First-principles data

Compound; Space group; System; Functional; Remark; Result
AuLa2Ge; -; (110)-oriented slab, ≈10-Å-thick layer, indices in the ordered crystal's lattice basis; GGA-PBEsol; -; density of states N(E) averaged over approximately E_F ± 0.2 eV 0.879 states/eV per atom
SnPdAu2; I-4m2; -; LDA; -; "density of states N(E) averaged over approximately E_F ± 0.2 eV 0.461 states/eV per atom; avg. Fermi velocity v_F 6.676 10⁵ m/s"
GaZnAu4Sc2(10-10) surface; R-3m; film thickness 6.6 Å; r²SCAN; -; density of states N(E) averaged over approximately E_F ± 0.2 eV 0.522 states/eV per atom
IrHgCl6; C2; -; r²SCAN+D3(BJ); -; "density of states N(E) averaged over approximately E_F ± 0.2 eV 0.583 states/eV per atom; spin polarization ratio near the Fermi energy -75.60 %; maximum site-projected spin moment 0.549 μB"
CuPd2Hf(100) surface; I4/mmm; film thickness 9.8 Å; r²SCAN+SOC; -; density of states N(E) averaged over approximately E_F ± 0.2 eV 0.670 states/eV per atom
AgAuSr(11-20) surface; P-6m2; film thickness 4.7 Å; LDA; -; density of states N(E) averaged over approximately E_F ± 0.2 eV 0.447 states/eV per atom
Mo3Ta4; R3m; -; rev-vdW-DF2; -; density of states N(E) averaged over approximately E_F ± 0.2 eV 0.817 states/eV per atom
AlCuNiTi; -; (110)-oriented slab, thickness of about 8 Å, with substitution of the outermost Al by Pt; r²SCAN; -; density of states N(E) averaged over approximately E_F ± 0.2 eV 0.777 states/eV per atom
AlIn8; I4/mmm; -; r²SCAN; doubtful; density of states N(E) averaged over approximately E_F ± 0.2 eV 0.400 states/eV per atom
InAgNi2(10-10) surface; P-3m1; film thickness 14.6 Å; SG4; -; density of states N(E) averaged over approximately E_F ± 0.2 eV 0.722 states/eV per atom
Cu2MoTi3(110) surface; P4/mmm; film thickness 4.4 Å; GGA-PBEsol; -; density of states N(E) averaged over approximately E_F ± 0.2 eV 1.094 states/eV per atom
Nb9Ta(110) surface; P4/mmm; film thickness 9.2 Å; r²SCAN; -; density of states N(E) averaged over approximately E_F ± 0.2 eV 1.274 states/eV per atom
TaNiP; Pnma; (100) surface, 9.1 Å film; r²SCAN; -; density of states N(E) averaged over approximately E_F ± 0.2 eV 0.550 states/eV per atom
PtCsF6(11-20) surface; R-3m; film thickness 12.0 Å; HSE; -; density of states N(E) averaged over approximately E_F ± 0.2 eV 0.574 states/eV per atom
Zn2NiRh(110) surface; Fm-3m; film thickness 4.1 Å; LDA; -; density of states N(E) averaged over approximately E_F ± 0.2 eV 1.198 states/eV per atom
InTi3(111) surface; Pm-3m; film thickness 7.1 Å; GGA-PBEsol; -; density of states N(E) averaged over approximately E_F ± 0.2 eV 2.089 states/eV per atom
TaSe2; P-6m2; sheet, 3 layers; rVV10; -; density of states N(E) averaged over approximately E_F ± 0.2 eV 0.846 states/eV per atom
PdAuAg4; C2/m; -; LDA; -; density of states N(E) averaged over approximately E_F ± 0.2 eV 0.269 states/eV per atom
ZnLaSi; P-6m2; -; r²SCAN; -; "density of states N(E) averaged over approximately E_F ± 0.2 eV 0.678 states/eV per atom; avg. Fermi velocity v_F 3.387 10⁵ m/s"
NbReS4; P-1; sheet, 2 layers; r²SCAN; -; density of states N(E) averaged over approximately E_F ± 0.2 eV 0.269 states/eV per atom
AlZn2AgLa4(10-10) surface; R-3m; film thickness 7.6 Å; r²SCAN; -; density of states N(E) averaged over approximately E_F ± 0.2 eV 1.058 states/eV per atom
CuPt2(001) surface; Pnma; film thickness 4.1 Å; GGA-PBEsol; -; density of states N(E) averaged over approximately E_F ± 0.2 eV 1.377 states/eV per atom
ScZrGa4; Imm2; (010) surface, 13.1 Å film; rev-vdW-DF2; -; density of states N(E) averaged over approximately E_F ± 0.2 eV 0.569 states/eV per atom
Ga5Sr(11-20) surface; P6/mmm; film thickness 6.8 Å; vdW-DF2; -; density of states N(E) averaged over approximately E_F ± 0.2 eV 0.360 states/eV per atom